Simulation summary

Compound & Space group & Method & Net magnetic moment [μB per atom] \\
\hline
B$_5$CN$_4$ & I$\bar{4}$m2 & r²SCAN & 0.00 \\